Computed values

1. MoTaS2Se2 [Cm]: PBE+D3(BJ) average spacing between adjacent layers 6.073 angstrom
2. marcasite iron ditelluride [Pnnm], (010)-oriented surface, thickness t = 9.2 Å: PBEsol magnetization M 0.3 μB per atom
3. ordered Sn0.75Si0.25S2 [C2]: HSE06@PBE calculated E_gap 2.6 eV
4. MnMgGe [P4/nmm], neutral magnesium vacancy defect, 24-site supercell: PBE average outward movement of the atoms coordinating the defect site 0.000 angstrom, largest host-atom relaxation distance 0.162 angstrom
5. Al3PAs2 [P3m1], (11-20)-oriented surface, thickness t = 9.9 Å: PBE calculated direct band gap 1.075 eV
6. Sn4Cu3Au [C2/m], (010)-oriented surface, thickness t = 4.2 Å: PBEsol E_vac − E_F 4.5 eV
7. PdPtSi2 [Pmc21], (010)-oriented surface, thickness t = 6.1 Å: PBE electronic density of states near the Fermi level (within about 0.2 eV) 0.467 states/eV per atom
8. ordered Ge2.5Si0.5N4 [I-4], neutral copper interstitial, 28-atom supercell, referenced to the pure elements: PBE (remark: doubtful: it includes the strain energy of another functional's geometry) defect formation energy 6.1 eV